DFT results

formula	space group	case	functional	remark	activation energy for migration along [100] [eV]	sum of defect formation energy and migration barrier along a, stoichiometric crystal at 300 °C [eV]	migration energy along the b axis [eV]	total diffusion barrier along the b axis including defect formation, at stoichiometry and 300 °C [eV]	migration energy Em (∥ c) [eV]	activation enthalpy for diffusion parallel to c, ΔHf + ΔHm, at stoichiometry and 300 °C [eV]
YSi	Cmcm	interstitial Y	PBEsol	the same calculation in r2SCAN missed its lab check on diffusion in compounds	0.83	7.00	1.61	7.78	1.26	7.43